Relaxed structures from a DFT study of an O vacancy near the interface of Hf0.5Zr0.5O2/SiO2 on Si(001)

They can include metastable forms and reference structures, such as a clean host or a free molecule. Learned potentials proposed many of the starting structures, and made any amorphous part.

A periodic cell (H4Hf17O129Si122Zr16, charge +2), relaxed in r2SCAN:
288
Lattice="10.8885 0 0 0 10.8885 0 1.0861 -0.355 38.0228" pbc="T T T"
O 2.853 2.747 0.091
O 8.326 8.123 0.16
Si 4.03 3.874 0.279
Si 9.456 9.291 0.269
Si 1.596 1.751 0.403
Si 2.008 7.078 0.403
Si 4.109 9.406 0.414
Si 7.208 6.988 0.495
Si 7.512 1.821 0.578
Si 9.184 3.598 0.597
Si 2.831 0.072 1.607
Si 0.241 8.176 1.551
Si 8.482 0.039 1.719
Si 5.672 2.803 1.651
Si 3.035 5.479 1.725
Si 5.639 8.214 1.738
Si 0.108 2.785 1.84
Si 8.317 5.405 1.794
Si 4.273 1.398 2.975
Si 9.788 6.814 3.001
Si 1.537 9.557 3.001
Si 1.564 4.173 3.07
Si 4.354 6.821 3.129
Si 7.036 9.589 3.05
Si 9.793 1.315 3.189
Si 6.932 4.124 3.156
Si 5.633 0.047 4.385
Si 8.356 2.725 4.439
Si 2.933 2.758 4.379
Si 0.221 5.508 4.442
Si 2.921 8.209 4.386
Si 8.409 8.186 4.375
Si 0.264 -0.028 4.497
Si 5.655 5.486 4.538
Si 1.614 1.393 5.795
Si 6.989 1.382 5.783
Si 4.258 4.099 5.804
Si 9.74 4.11 5.778
Si 1.577 6.864 5.784
Si 7.066 6.855 5.811
Si 9.743 9.519 5.799
Si 4.292 9.561 5.767
Si 8.369 0.017 7.119
Si 0.222 2.749 7.139
Si 5.643 2.747 7.142
Si 2.92 5.492 7.14
Si 5.669 8.211 7.145
Si 2.959 0.036 7.166
Si 8.402 5.468 7.171
Si 0.214 8.178 7.167
Si 4.325 1.394 8.533
Si 9.725 1.38 8.484
Si 1.573 4.135 8.498
Si 7.004 4.101 8.502
Si 4.303 6.828 8.502
Si 9.755 6.827 8.545
Si 1.579 9.546 8.507
Si 7.038 9.565 8.512
Si 11.064 -0.005 9.84
Si 2.965 2.802 9.845
Si 5.705 0.039 9.883
Si 8.352 2.726 9.858
Si 5.659 5.465 9.873
Si 11.112 5.464 9.895
Si 2.96 8.2 9.869
Si 8.379 8.196 9.89
Si 1.572 1.396 11.082
Si 9.689 4.106 11.198
Si 1.595 6.842 11.234
Si 7.002 6.835 11.238
Si 4.367 9.548 11.217
Si 7.039 1.374 11.3
Si 4.328 4.121 11.284
Si 9.716 9.554 11.284
Si 2.981 0.107 12.415
Si 11.057 2.67 12.432
Si 2.976 5.532 12.618
Si 8.361 5.487 12.592
Si 11.119 8.192 12.603
Si 8.34 -0.022 12.718
Si 5.692 2.746 12.671
Si 5.694 8.19 12.658
Si 1.518 4.062 13.7
Si 1.689 9.623 13.762
Si 4.294 1.333 13.948
Si 9.8 1.342 13.949
Si 7.043 4.133 14.037
Si 9.745 6.837 13.973
Si 4.276 6.91 14.079
Si 7.013 9.5 14.183
Si 2.622 2.547 15.043
Si 10.948 5.191 15.099
Si 0.586 0.21 15.176
Si 8.749 2.988 15.214
Si 3.303 8.774 15.223
Si 5.89 5.759 15.337
Si 5.101 10.418 15.263
Si 8.245 7.868 15.502
O 1.586 1.422 15.645
O 9.862 4.096 15.747
O 7.071 6.781 15.826
H 0.852 5.804 16.192
O 3.029 3.437 16.36
O 8.178 2.22 16.553
O 11.223 10.267 16.589
H 5.363 -0.046 16.672
O 2.508 8.634 16.699
O 5.207 5.331 16.765
O 8.899 8.122 17.021
Si 1.303 9.351 17.52
Si 2.586 3.414 17.901
Si 7.88 2.678 18.061
O 6.444 3.427 18.079
O 1.059 3.973 18.127
O 10.016 5.937 18.067
Si 5.317 4.583 18.167
Si 9.802 7.537 18.232
O 11.248 8.257 18.258
O 2.73 1.891 18.425
O 9.212 3.483 18.585
O 3.803 4.206 18.655
Si 10.493 4.505 18.66
O 1.989 10.239 18.707
O 7.605 1.411 19.018
Si 2.175 0.777 19.414
O 5.913 5.506 19.374
O 9.087 7.803 19.721
O 0.735 1.364 19.919
O 6.802 9.995 20.034
Si 7.708 0.457 20.289
O 10.718 4.748 20.258
O 9.328 0.244 20.513
O 3.147 0.618 20.719
Si 6.289 5.135 20.892
Si 10.578 1.084 21.076
O 7.753 4.55 21.268
Si 9.188 8.041 21.311
Hf 5.957 8.754 21.291
O 5.165 4.084 21.513
O 6.286 6.635 21.556
O 7.23 1.061 21.708
O 10.25 9.093 21.818
O 10.064 2.409 21.936
Zr 9.717 4.491 21.854
O 3.073 5.566 21.883
O 4.12 8.104 21.912
O 7.776 8.539 22.092
O 9.358 6.63 22.162
O 1.516 7.67 22.194
O 11.398 0.471 22.397
Si 3.812 4.193 22.362
Si 2.963 7.09 22.439
O 2.76 2.907 22.516
O 5.231 10.339 22.533
Hf 3.453 0.816 22.611
Zr 0.733 9.247 23.197
O 2.653 9.946 23.239
O 11.261 4.838 23.252
Zr 7.535 6.593 23.35
O 5.014 1.932 23.515
Hf 6.631 0.789 23.567
Hf 10.295 1.481 23.916
O 6.406 4.984 23.871
O 8.389 1.947 24.045
O 3.864 4.472 24.006
O 8.825 4.865 24.019
O 3.299 7.135 24.111
O 5.843 7.585 24.107
Zr 4.443 9.136 24.187
Hf 1.822 4.022 24.387
O 11.497 7.862 24.742
O 10.624 10.598 24.739
Zr 10.337 6.138 24.765
O 8.662 7.488 24.823
O 6.222 10.114 24.879
O 3.654 0.371 25.025
O 11.253 2.738 25.041
Zr 7.459 3.617 25.091
Hf 5.03 5.91 25.091
O 6.565 1.652 25.558
O 1.291 5.482 25.61
Zr 4.509 2.197 25.671
O 2.669 2.982 25.966
O 5.568 4.005 26.032
Hf 2.133 7.343 26.129
O 3.695 8.775 26.076
O 6.683 6.268 26.369
O 3.711 6.023 26.572
O 9.751 6.028 26.64
O 8.594 9.79 26.553
Zr 6.786 -0.23 26.818
Hf 10.508 10.439 26.85
O 1.45 0.748 26.894
Hf 8.263 7.613 26.855
O 1.26 9.126 26.933
O 8.001 3.762 26.959
Zr 3.026 10.488 26.994
O 9.939 1.496 27.05
O 4.699 0.905 27.34
Hf 0.967 2.666 27.329
O 6.501 8.799 27.602
Zr 6.501 4.93 27.994
O 1.898 6.905 28.138
O 9.937 7.956 28.079
O 7.288 1.146 28.221
O 10.402 3.931 28.197
O 2.272 3.773 28.395
Hf 8.884 2.505 28.451
O 4.9 3.715 28.582
Zr 3.374 5.496 28.619
O 8.017 6.207 28.609
Hf 9.948 5.87 28.826
O 5.219 6.432 28.912
O 10.588 10.37 28.911
O 2.749 9.748 28.954
Zr 11.682 8.533 29.074
O 0.941 1.872 29.349
Zr 5.609 1.906 29.281
O 7.319 3.477 29.459
Hf 5.783 8.358 29.478
O 5.416 10.489 29.673
O 3.733 1.513 29.933
O 11.045 6.939 30.177
O 9.288 1.892 30.323
Hf 2.362 2.975 30.304
O 2.869 5.099 30.468
O 7.395 8.221 30.451
Hf 3.623 10.38 30.601
Zr 10.881 0.499 30.685
O 9.558 4.686 30.762
O 4.412 8.495 30.954
O 11.743 9.374 30.976
O 5.837 2.526 31.308
Zr 7.921 3.275 31.51
O 1.961 0.885 31.645
O 1.024 3.656 31.715
Si 10.569 4.511 32.011
Si 7.709 8.411 32.03
O 3.496 3.37 32.141
O 7.051 4.974 32.131
O 2.391 7.221 32.338
O 9.166 7.838 32.285
Hf 11.155 7.871 32.264
O 9.869 0.128 32.368
O 7.466 9.963 32.384
Si 4.832 2.6 32.599
Zr 2.513 5.184 32.608
O 7.785 1.707 32.683
O 11.226 5.813 32.686
O 3.178 9.848 32.739
O 6.484 7.613 32.834
O 4.268 1.101 32.918
Si 8.39 0.255 33.023
O 4.714 5.964 33.044
Si 2.741 0.491 33.058
O 9.72 3.62 33.107
Hf 4.044 7.97 33.063
Si 6.366 5.962 33.188
O 5.441 3.324 33.916
O 11.176 8.75 34.014
O 1.914 0.802 34.365
O 2.418 5.242 34.541
O 8.237 0.085 34.633
O 7.186 5.851 34.581
Si 9.965 3.461 34.792
O 3.393 7.651 34.895
O 11.496 2.903 35.094
O 8.762 2.532 35.29
O 9.635 4.942 35.323
O 9.241 7.496 35.302
O 3.473 2.565 35.356
Si 1.944 1.978 35.508
Si 5.102 2.819 35.463
Si 10.727 8.181 35.463
O 6.182 1.586 35.592
Si 8.482 6.084 35.559
Si 2.422 6.504 35.57
Si 7.795 1.268 35.655
O 11.799 7.02 35.806
O 5.432 3.84 36.682
O 10.793 9.27 36.682
O 1.861 1.296 36.965
O 2.855 5.93 37.011
O 8.164 0.823 37.142
O 7.871 6.009 37.052
H 5.84 9.617 37.218
H 10.732 3.647 37.272
O 4.111 7.915 37.952

A periodic cell (H4Hf17O129Si122Zr16, charge +2), relaxed in r2SCAN:
288
Lattice="10.8885 0 0 0 10.8885 0 1.0861 -0.355 38.0228" pbc="T T T"
O 2.876 2.762 0.085
O 8.347 8.138 0.144
Si 4.044 3.896 0.281
Si 9.466 9.318 0.259
Si 1.615 1.77 0.4
Si 2.023 7.107 0.4
Si 4.133 9.425 0.416
Si 7.221 7.012 0.484
Si 7.523 1.842 0.585
Si 9.201 3.612 0.599
Si 0.257 8.203 1.544
Si 2.852 0.091 1.604
Si 8.497 0.056 1.719
Si 5.687 2.826 1.655
Si 3.047 5.5 1.72
Si 5.662 8.231 1.741
Si 0.13 2.8 1.84
Si 8.332 5.425 1.783
Si 4.295 1.412 2.976
Si 9.81 6.83 2.993
Si 1.561 9.572 2.999
Si 1.587 4.186 3.071
Si 4.376 6.832 3.127
Si 7.061 9.601 3.055
Si 9.818 1.326 3.188
Si 6.958 4.141 3.155
Si 5.658 0.059 4.386
Si 8.382 2.737 4.435
Si 2.958 2.769 4.38
Si 0.243 5.522 4.438
Si 2.945 8.22 4.383
Si 8.436 8.196 4.375
Si 0.29 -0.017 4.497
Si 5.68 5.497 4.539
Si 1.644 1.399 5.796
Si 7.02 1.39 5.782
Si 4.29 4.104 5.806
Si 9.769 4.117 5.776
Si 1.606 6.87 5.782
Si 7.095 6.862 5.812
Si 9.774 9.524 5.8
Si 4.32 9.568 5.767
Si 8.401 0.022 7.118
Si 0.252 2.755 7.138
Si 5.677 2.75 7.144
Si 2.951 5.496 7.138
Si 5.7 8.216 7.145
Si 2.99 0.04 7.167
Si 8.433 5.472 7.17
Si 0.247 8.182 7.168
Si 4.363 1.391 8.535
Si 9.761 1.38 8.483
Si 1.609 4.134 8.498
Si 7.042 4.1 8.505
Si 4.338 6.828 8.502
Si 9.792 6.825 8.546
Si 1.616 9.544 8.509
Si 7.074 9.565 8.512
Si 11.102 -0.006 9.839
Si 3.005 2.801 9.843
Si 5.741 0.032 9.887
Si 8.391 2.723 9.86
Si 5.696 5.464 9.873
Si 11.152 5.462 9.895
Si 2.998 8.196 9.874
Si 8.416 8.195 9.888
Si 1.618 1.389 11.079
Si 9.736 4.098 11.199
Si 1.639 6.833 11.241
Si 7.043 6.83 11.238
Si 4.41 9.534 11.228
Si 7.08 1.366 11.3
Si 4.368 4.118 11.284
Si 9.758 9.547 11.283
Si 3.023 0.097 12.416
Si 11.111 2.663 12.431
Si 3.023 5.523 12.629
Si 8.407 5.481 12.585
Si 11.161 8.185 12.604
Si 8.383 -0.033 12.716
Si 5.732 2.739 12.666
Si 5.738 8.171 12.676
Si 1.573 4.046 13.712
Si 1.738 9.607 13.766
Si 4.341 1.321 13.946
Si 9.855 1.325 13.937
Si 7.094 4.123 14.024
Si 9.791 6.823 13.973
Si 4.326 6.884 14.11
Si 7.067 9.486 14.19
Si 2.671 2.522 15.054
Si 10.997 5.178 15.098
Si 0.629 0.189 15.178
Si 8.804 2.976 15.186
Si 3.361 8.769 15.228
Si 5.156 10.41 15.259
Si 5.949 5.72 15.361
Si 8.294 7.845 15.51
O 1.629 1.4 15.652
O 9.909 4.082 15.738
O 7.111 6.768 15.839
H 0.897 5.791 16.195
O 3.091 3.377 16.391
O 8.226 2.191 16.512
O 11.265 10.249 16.594
H 5.407 -0.05 16.67
O 2.581 8.657 16.715
O 5.327 5.239 16.803
O 8.956 8.076 17.032
Si 1.351 9.339 17.525
Si 2.635 3.361 17.928
Si 7.957 2.597 18.036
O 6.476 3.259 18.119
O 1.114 3.937 18.143
O 10.093 5.892 18.075
Si 5.394 4.461 18.192
Si 9.878 7.489 18.226
O 11.319 8.21 18.235
O 2.736 1.848 18.488
O 9.251 3.458 18.553
O 3.866 4.138 18.677
Si 10.542 4.454 18.666
O 1.987 10.215 18.748
O 7.829 1.291 18.963
O 6.017 5.348 19.417
Si 2.17 0.74 19.476
O 9.192 7.738 19.727
O 0.717 1.328 19.985
O 6.964 9.942 20.017
Si 7.756 0.455 20.317
O 10.739 4.654 20.275
O 9.333 0.285 20.799
O 3.089 0.578 20.812
Si 6.317 4.991 20.957
Hf 6.066 8.615 21.147
Si 10.643 1.102 21.221
Si 9.285 7.969 21.318
O 7.795 4.485 21.407
O 7.079 1.172 21.595
O 5.159 3.961 21.556
O 6.275 6.498 21.596
O 10.311 9.067 21.827
Zr 9.804 4.47 21.921
O 3.105 5.495 21.851
O 4.186 8.005 21.877
O 7.84 8.374 22.035
O 10.175 2.406 22.122
O 1.565 7.631 22.147
O 9.464 6.573 22.191
Si 3.779 4.116 22.365
Si 2.997 7.015 22.387
O 0.691 0.515 22.519
O 2.579 2.975 22.518
O 5.628 9.986 22.496
Hf 2.994 0.899 22.733
Zr 0.794 9.18 23.208
O 2.75 9.83 23.235
O 11.292 4.91 23.321
Zr 7.573 6.472 23.311
Hf 6.524 0.757 23.442
O 4.787 1.704 23.375
O 6.416 4.878 23.89
O 8.349 1.829 24.037
O 3.883 4.318 24.031
Zr 4.532 8.944 23.988
Hf 10.268 1.45 24.097
O 8.856 4.813 24.078
O 3.335 7.003 24.058
O 5.919 7.465 24.149
Hf 1.805 4.075 24.484
O 11.513 7.818 24.706
Zr 10.315 6.133 24.849
O 8.649 7.44 24.814
O 10.628 10.513 24.755
O 5.867 10.228 24.915
O 3.025 0.785 24.959
O 11.215 2.813 25.122
Zr 7.439 3.551 25.114
Hf 5.044 5.833 25.116
O 6.413 1.715 25.404
Zr 4.381 2.241 25.548
O 1.267 5.526 25.704
O 3.594 8.901 25.874
O 2.624 3.134 26.115
O 5.526 4.002 26.102
Hf 2.156 7.401 26.116
O 8.356 9.897 26.33
O 6.659 6.254 26.388
O 3.724 6.098 26.58
Zr 6.567 -0.219 26.788
O 9.762 6.118 26.764
Hf 8.184 7.693 26.815
Zr 2.839 10.586 26.817
O 9.733 1.463 26.909
O 1.206 9.164 26.858
Hf 10.307 10.345 26.855
O 1.227 0.776 26.998
O 7.96 3.786 26.976
O 4.553 0.92 27.173
Hf 0.911 2.707 27.37
O 6.43 8.8 27.576
O 9.847 8.396 27.792
Zr 6.452 4.96 28.019
O 1.936 7.039 28.139
O 7.121 1.189 28.158
O 10.292 3.872 28.206
Hf 8.78 2.428 28.394
O 2.147 3.893 28.46
O 4.824 3.777 28.644
Zr 3.329 5.569 28.633
O 7.975 6.305 28.622
O 2.659 9.833 28.846
Hf 9.84 5.768 28.853
O 5.194 6.468 28.93
O 10.53 10.486 28.941
Zr 11.63 8.626 28.987
Zr 5.526 1.96 29.291
O 0.897 1.95 29.402
O 7.288 3.507 29.445
Hf 5.732 8.406 29.467
O 5.311 10.523 29.586
O 3.666 1.554 29.912
O 10.879 7.035 30.005
O 9.21 1.895 30.299
Hf 2.335 3.047 30.322
O 7.359 8.335 30.427
O 2.831 5.193 30.489
Hf 3.497 10.398 30.519
Zr 10.851 0.562 30.684
O 9.555 4.684 30.769
O 4.333 8.538 30.91
O 0.899 9.409 30.92
O 5.823 2.532 31.307
Zr 7.901 3.288 31.494
O 1.947 0.928 31.647
O 1.023 3.701 31.765
Si 10.559 4.548 32.033
Si 7.686 8.476 32.006
O 3.511 3.438 32.122
O 7.03 5 32.108
O 9.151 7.909 32.24
Hf 11.14 7.95 32.241
O 2.364 7.282 32.343
O 9.85 0.147 32.373
O 7.431 10.014 32.406
Si 4.823 2.645 32.608
Zr 2.515 5.244 32.61
O 11.199 5.895 32.622
O 7.784 1.752 32.703
O 3.169 9.896 32.723
O 6.468 7.65 32.791
Si 8.377 0.292 33.037
O 4.252 1.164 32.956
O 4.698 6.014 33.031
Hf 4.026 8.031 33.046
Si 2.738 0.536 33.053
O 9.712 3.667 33.127
Si 6.353 6.001 33.162
O 5.44 3.375 33.919
O 11.157 8.796 33.992
O 1.907 0.843 34.362
O 2.389 5.292 34.54
O 8.237 0.124 34.646
O 7.186 5.899 34.55
Si 9.962 3.499 34.812
O 3.389 7.698 34.88
O 11.492 2.939 35.105
O 8.759 2.572 35.31
O 9.632 4.987 35.33
O 9.233 7.539 35.28
O 3.469 2.616 35.357
Si 1.945 2.013 35.51
Si 5.1 2.86 35.465
Si 8.473 6.128 35.545
Si 10.714 8.229 35.45
O 6.179 1.625 35.59
Si 2.415 6.556 35.565
Si 7.791 1.306 35.667
O 11.794 7.077 35.794
O 5.439 3.876 36.685
O 10.783 9.315 36.67
O 1.875 1.321 36.964
O 2.852 5.977 37.001
O 7.86 6.057 37.037
O 8.157 0.852 37.151
H 5.868 9.635 37.222
H 10.748 3.657 37.273
O 4.138 7.933 37.95

A periodic cell (H4Hf17O129Si122Zr16, charge +1, net moment 1 μB), relaxed in r2SCAN:
288
Lattice="10.8885 0 0 0 10.8885 0 1.0861 -0.355 38.0228" pbc="T T T"
O 2.867 2.748 0.109
O 8.34 8.125 0.175
Si 4.04 3.879 0.276
Si 9.469 9.296 0.261
Si 1.606 1.752 0.404
Si 2.022 7.082 0.389
Si 4.128 9.409 0.415
Si 7.218 6.991 0.495
Si 7.522 1.824 0.573
Si 9.2 3.599 0.597
Si 0.259 8.182 1.542
Si 2.848 0.076 1.605
Si 5.688 2.811 1.649
Si 8.499 0.044 1.715
Si 3.048 5.485 1.719
Si 5.657 8.218 1.744
Si 0.124 2.787 1.845
Si 8.332 5.407 1.791
Si 4.294 1.4 2.972
Si 9.81 6.817 2.995
Si 1.557 9.556 2.998
Si 1.585 4.176 3.069
Si 4.37 6.822 3.128
Si 7.058 9.592 3.05
Si 9.811 1.315 3.19
Si 6.952 4.126 3.156
Si 5.656 0.05 4.383
Si 8.378 2.727 4.438
Si 2.956 2.76 4.377
Si 0.243 5.512 4.439
Si 2.941 8.21 4.385
Si 8.433 8.188 4.372
Si 0.286 -0.028 4.495
Si 5.677 5.488 4.537
Si 1.639 1.392 5.793
Si 7.014 1.382 5.783
Si 4.285 4.099 5.804
Si 9.765 4.111 5.775
Si 1.602 6.864 5.784
Si 7.091 6.856 5.809
Si 9.769 9.518 5.798
Si 4.317 9.562 5.765
Si 8.397 0.017 7.117
Si 0.249 2.75 7.136
Si 5.672 2.748 7.143
Si 2.947 5.492 7.138
Si 5.697 8.212 7.142
Si 2.987 0.037 7.165
Si 8.43 5.469 7.168
Si 0.242 8.179 7.168
Si 4.356 1.393 8.532
Si 9.756 1.379 8.482
Si 1.603 4.133 8.497
Si 7.038 4.1 8.504
Si 4.333 6.827 8.499
Si 9.786 6.824 8.545
Si 1.61 9.545 8.507
Si 7.068 9.565 8.511
Si 11.098 -0.004 9.837
Si 2.998 2.802 9.844
Si 5.736 0.038 9.882
Si 8.389 2.725 9.859
Si 5.692 5.465 9.87
Si 11.146 5.462 9.895
Si 2.994 8.198 9.869
Si 8.411 8.197 9.886
Si 1.609 1.393 11.082
Si 9.731 4.1 11.202
Si 1.633 6.838 11.235
Si 7.036 6.834 11.233
Si 4.401 9.545 11.219
Si 7.075 1.372 11.298
Si 4.363 4.122 11.281
Si 9.753 9.553 11.28
Si 3.015 0.101 12.417
Si 11.107 2.668 12.44
Si 3.018 5.531 12.623
Si 8.397 5.486 12.583
Si 11.158 8.191 12.598
Si 8.38 -0.024 12.714
Si 5.728 2.747 12.665
Si 5.732 8.188 12.659
Si 1.575 4.054 13.714
Si 1.726 9.617 13.768
Si 4.335 1.328 13.943
Si 9.843 1.335 13.946
Si 7.08 4.137 14.027
Si 9.785 6.833 13.961
Si 4.317 6.912 14.088
Si 7.059 9.495 14.18
Si 2.673 2.532 15.063
Si 10.994 5.193 15.088
Si 0.62 0.197 15.187
Si 8.789 2.989 15.193
Si 3.349 8.782 15.233
Si 5.931 5.755 15.344
Si 5.151 10.419 15.256
Si 8.294 7.861 15.499
O 1.625 1.409 15.636
O 9.902 4.098 15.716
O 7.114 6.78 15.822
H 0.9 5.813 16.175
O 3.095 3.364 16.404
O 8.21 2.22 16.519
O 11.275 10.27 16.605
H 5.412 -0.039 16.662
O 2.573 8.666 16.714
O 5.247 5.32 16.764
O 8.964 8.119 17.001
Si 1.364 9.37 17.55
Si 2.623 3.385 17.944
Si 7.925 2.675 18.035
O 10.088 5.935 18.02
O 6.473 3.397 18.052
O 1.099 3.968 18.102
Si 5.359 4.564 18.169
Si 9.868 7.528 18.217
O 11.311 8.252 18.247
O 2.727 1.892 18.544
O 9.244 3.506 18.53
Si 10.537 4.504 18.644
O 3.845 4.2 18.661
O 2.038 10.248 18.743
O 7.713 1.394 18.974
O 5.97 5.482 19.365
Si 2.14 0.771 19.519
O 9.15 7.77 19.692
O 0.627 1.293 19.893
O 6.834 10.03 20.002
O 10.749 4.737 20.234
Si 7.658 0.521 20.311
O 9.238 0.275 20.714
O 2.988 0.642 20.894
Si 6.318 5.098 20.896
Si 10.556 1.077 21.14
O 7.789 4.525 21.246
Hf 6.028 8.705 21.205
Si 9.257 8.008 21.289
O 5.189 4.056 21.5
O 7.043 1.247 21.612
O 6.285 6.583 21.573
Zr 9.748 4.489 21.847
O 3.173 5.654 21.754
O 10.31 9.084 21.767
O 4.157 8.149 21.894
O 10.125 2.424 21.994
O 7.839 8.463 22.026
O 9.423 6.606 22.148
O 1.539 7.676 22.159
Si 3.808 4.266 22.29
O 11.468 0.475 22.415
O 2.652 3.104 22.364
Si 2.997 7.124 22.391
O 5.619 10.076 22.562
Hf 2.888 1.017 22.831
O 11.27 4.848 23.221
Zr 0.749 9.219 23.201
Zr 7.566 6.57 23.335
O 2.672 9.899 23.266
Hf 6.516 0.833 23.472
O 4.753 1.771 23.477
O 3.844 4.48 23.948
O 6.421 4.955 23.863
Hf 10.361 1.575 24.015
O 8.398 1.907 24.018
O 8.838 4.855 23.992
O 3.328 7.121 24.059
O 5.883 7.549 24.133
Zr 4.488 9.08 24.063
Hf 1.79 3.93 24.314
O 11.476 7.857 24.723
O 10.677 -0.23 24.764
Zr 10.364 6.09 24.779
O 8.677 7.464 24.812
O 6.018 10.227 24.959
O 3.304 0.541 25.089
Zr 7.463 3.602 25.083
Hf 5.017 5.884 25.066
O 11.03 2.977 25.26
O 6.487 1.731 25.444
O 1.329 5.505 25.551
Zr 4.445 2.199 25.658
O 2.617 3.04 25.981
O 5.532 4.025 26.032
O 3.644 8.828 25.982
Hf 2.136 7.353 26.095
O 6.678 6.264 26.365
O 8.545 9.786 26.499
O 3.73 6.077 26.574
O 9.744 6.018 26.656
Zr 6.729 -0.242 26.813
Hf 8.248 7.605 26.829
O 1.216 9.14 26.915
Hf 10.452 10.443 26.855
Zr 2.947 10.516 26.922
O 1.356 0.788 27.001
O 7.958 3.759 26.967
O 9.846 1.48 27.068
O 4.665 0.9 27.294
Hf 0.895 2.72 27.293
O 6.487 8.798 27.605
Zr 6.46 4.936 27.974
O 1.865 6.912 28.113
O 9.904 7.975 28.067
O 7.213 1.175 28.19
O 10.337 3.939 28.243
O 2.207 3.791 28.409
Hf 8.831 2.51 28.455
O 4.849 3.713 28.566
Zr 3.33 5.501 28.596
O 7.984 6.211 28.609
Hf 9.91 5.884 28.823
O 5.183 6.434 28.92
O 2.709 9.732 28.934
O 10.539 10.368 28.929
Zr 11.662 8.546 29.054
Zr 5.558 1.918 29.266
O 0.858 1.91 29.419
O 7.265 3.488 29.465
Hf 5.749 8.356 29.467
O 5.364 10.487 29.65
O 3.682 1.514 29.921
O 11.015 6.96 30.178
O 9.204 1.88 30.339
Hf 2.317 2.981 30.302
O 2.85 5.12 30.465
O 7.359 8.238 30.453
Hf 3.564 10.374 30.568
Zr 10.841 0.51 30.679
O 9.523 4.69 30.791
O 4.385 8.5 30.956
O 11.744 9.389 30.97
O 5.806 2.52 31.31
Zr 7.886 3.274 31.501
O 1.938 0.894 31.659
O 1.01 3.69 31.74
Si 10.542 4.527 32.029
Si 7.681 8.437 32.026
O 3.473 3.384 32.143
O 7.033 4.981 32.142
Hf 11.133 7.888 32.242
O 2.367 7.234 32.336
O 9.143 7.877 32.286
O 9.845 0.144 32.388
O 7.433 9.988 32.386
Si 4.806 2.611 32.601
Zr 2.487 5.198 32.588
O 7.756 1.732 32.722
O 11.192 5.838 32.697
O 3.166 9.858 32.743
O 6.469 7.631 32.843
Si 8.364 0.274 33.029
O 4.246 1.122 32.957
O 4.7 5.979 33.048
Hf 4.026 7.984 33.045
Si 2.725 0.499 33.059
O 9.714 3.624 33.133
Si 6.35 5.978 33.188
O 5.422 3.337 33.92
O 11.173 8.749 34.012
O 1.906 0.806 34.377
O 2.403 5.249 34.534
O 8.216 0.088 34.643
O 7.175 5.867 34.586
Si 9.958 3.465 34.803
O 3.382 7.666 34.893
O 11.487 2.906 35.122
O 8.762 2.534 35.322
O 9.623 4.943 35.347
O 9.239 7.501 35.314
O 3.464 2.578 35.382
Si 1.938 1.982 35.514
Si 5.092 2.831 35.46
Si 10.728 8.183 35.455
O 6.173 1.601 35.608
Si 8.474 6.091 35.559
Si 2.418 6.512 35.555
Si 7.785 1.273 35.659
O 11.798 7.027 35.825
O 5.429 3.851 36.685
O 10.792 9.276 36.679
O 1.864 1.297 36.977
O 2.865 5.94 37.001
O 7.865 6.023 37.058
O 8.151 0.82 37.151
H 5.865 9.621 37.224
H 10.762 3.658 37.283
O 4.134 7.917 37.956
